First-principles data

r2SCAN+rVV10 run on C2H6ClCuSe [P2_1/c] finished: second-order elastic constant C11 = 19.1 GPa, second-order elastic constant C12 = 14.1 GPa, second-order elastic constant C13 = 11.1 GPa, second-order elastic constant C22 = 27.0 GPa, second-order elastic constant C23 = 9.4 GPa, second-order elastic constant C33 = 29.8 GPa
DFT-r2SCAN run on Pt5As2 [C2/c] finished: ħω_p = 3.29 eV, r.m.s. Fermi speed = 3.81 ×10⁵ m/s, product of electrical resistivity ρ and carrier mean free path λ = 18.9 ×10⁻¹⁶ Ω m², plasma frequency along the direction where it is lowest = 2.89 eV, largest intraband plasma frequency = 3.47 eV, ρλ product along the best axis = 17.1 ×10⁻¹⁶ Ω m²
DFT-r2SCAN run on LiCrAsO [Pmma] finished: oxygen 2p occupation number per atom = 5.1, normalized first moment of the occupied O 2p projected density of states about EF = -3.91 eV
DFT-r2SCAN run on Ba10TiRu4O20 [Fmm2] finished: shear modulus G = 56.9 GPa, E = 146 GPa, Poisson's ratio σ = 0.29, volumetric mass density = 6.64 g/cm³, bulk modulus B = 115 GPa, universal anisotropy = 0.32